Simulation summary

Task: estimate the DFT (LDA) result for CuI₂ (P4/mmm) (remark: doubtful).
Answer: density of states within about 0.2 eV of the Fermi level 0.503 states/eV per atom

Q: What does rev-vdW-DF2 give for SnMoSe4 (P2/m)?
A: The density of states within about 0.2 eV of the Fermi level is 0.550 states/eV per atom.

Task: estimate the DFT-r2SCAN result for IrRu3 (Cmmm) (at 4 GPa).
Answer: density of states within about 0.2 eV of the Fermi level 0.936 states/eV per atom, mean Fermi velocity 6.449 10⁵ m/s, spin polarisation near the Fermi level -10.78 % and largest spin moment on one atom 0.930 μB

Q: What does DFT-PBEsol give for TiAlN₂ (P4/mmm)?
A: The density of states within about 0.2 eV of the Fermi level is 0.253 states/eV per atom, the mean Fermi velocity is 6.696 10⁵ m/s, the shear modulus (Hill average) is 197.8 GPa, the Young's modulus (Hill average) is 478.2 GPa, the elastic constant C11 is 578.5 GPa and the elastic constant C12 is 103.1 GPa.
Measurements on Ti0.5Al0.5N (alloy) find a Young's modulus of 450 GPa (film, approximate, sputtered coating, residual stress -1.5 GPa).

Task: estimate the DFT-PBEsol result for Zr₃NbN₄ (Cmmm) (applied [001]–[010] shear of +1.12%).
Answer: density of states within about 0.2 eV of the Fermi level 0.375 states/eV per atom, energy relative to the unstrained cell 0.548 meV/atom and shear stress 1.375 GPa

Q: What does DFT-PBEsol give for CuVSSe (Pmm2)?
A: The density of states within about 0.2 eV of the Fermi level is 0.414 states/eV per atom, the mean Fermi velocity is 2.537 10⁵ m/s, the spin polarisation near the Fermi level is 99.64 % and the largest spin moment on one atom is 1.888 μB.

Q: What does DFT-PBE give for a 2D sheet of Pb₃GeSSe₇ (cell parameters taken from Sn₃GeSSe₇)?
A: The density of states within about 0.2 eV of the Fermi level is 0.339 states/eV per atom.

Task: estimate the rev-vdW-DF2 result for Mo (Im-3m).
Answer: density of states within about 0.2 eV of the Fermi level 0.639 states/eV per atom and mean Fermi velocity 7.993 10⁵ m/s

Task: estimate the DFT-r2SCAN result for Bi4SbO4I (C2/m).
Answer: density of states within about 0.2 eV of the Fermi level 0.034 states/eV per atom

Task: estimate the DFT-PBEsol result for PdGe (P63/mmc).
Answer: density of states within about 0.2 eV of the Fermi level 0.555 states/eV per atom

Task: estimate the DFT-PBE result for ZrTi₃N₄ (C2/m) (biaxially strained by +3% in the (010) plane, cell otherwise fixed).
Answer: density of states within about 0.2 eV of the Fermi level 0.457 states/eV per atom, energy relative to the unstrained cell 32.09 meV/atom and mean in-plane stress, positive in tension 15.70 GPa

Q: What does DFT-PBE give for Ba₂Sb (I4/mmm) (applied [110]–[001] shear of +1.8%)?
A: The density of states within about 0.2 eV of the Fermi level is 0.606 states/eV per atom, the energy relative to the unstrained cell is 0.504 meV/atom and the shear stress is 0.207 GPa.

Task: estimate the DFT-PBE result for rocksalt ScN (+4.5% equibiaxial strain in (001)).
Answer: density of states within about 0.2 eV of the Fermi level 0.018 states/eV per atom, energy relative to the unstrained cell 51.02 meV/atom and mean in-plane stress, positive in tension 14.25 GPa

Q: What does r2SCAN+D3(BJ)-ATM give for ZnSiN₂ (P6̄m2)?
A: The density of states within about 0.2 eV of the Fermi level is 0.259 states/eV per atom and the mean Fermi velocity is 5.312 10⁵ m/s.

Task: estimate the SCAN result for MoReSe₄ (Cm) (uniaxial strain ∥ [100]: -2.4%).
Answer: density of states within about 0.2 eV of the Fermi level 0.408 states/eV per atom

Q: What does DFT-PBE give for ZrZnSi (P6̄2m)?
A: The density of states within about 0.2 eV of the Fermi level is 0.310 states/eV per atom.

Task: estimate the rSCAN result for Be (P6₃/mmc).
Answer: density of states within about 0.2 eV of the Fermi level 0.053 states/eV per atom

Task: estimate the DFT-PBEsol result for Cd7Si (P4/mmm) (+1% uniaxial strain along [001]).
Answer: density of states within about 0.2 eV of the Fermi level 0.355 states/eV per atom and uniaxial stress, positive in tension 0.702 GPa

Q: What does DFT-PBE give for B2 CuZn (under 5 GPa pressure)?
A: The density of states within about 0.2 eV of the Fermi level is 0.246 states/eV per atom, the mean Fermi velocity is 13.49 10⁵ m/s, the Drude plasma energy (mean over directions) is 9.695 eV and the resistivity times mean free path, ρλ (mean over directions) is 7.112 10⁻¹⁶ Ω m².

Task: estimate the DFT-PBEsol result for InCu₃O₂ (R3̄m) (+2.4% equibiaxial strain in (0001)).
Answer: density of states within about 0.2 eV of the Fermi level 0.060 states/eV per atom, energy relative to the unstrained cell 2.645 meV/atom and mean in-plane stress, positive in tension 1.097 GPa

Task: estimate the revTPSS result for CoPdNiSi6 (P3m1).
Answer: density of states within about 0.2 eV of the Fermi level 0.204 states/eV per atom

Task: estimate the DFT-PBEsol result for a 2D sheet of Zr₃SSe₃Te₂.
Answer: density of states within about 0.2 eV of the Fermi level 0.238 states/eV per atom

Task: estimate the DFT-PBEsol result for HfVS₄ (I4̄m2) (under 5 GPa pressure).
Answer: density of states within about 0.2 eV of the Fermi level 0.485 states/eV per atom, spin polarisation near the Fermi level 16.14 % and largest spin moment on one atom 0.332 μB

Task: estimate the DFT-r2SCAN result for a 2D sheet of Zr₂Sn₂Te₃Se₅.
Answer: density of states within about 0.2 eV of the Fermi level 0.178 states/eV per atom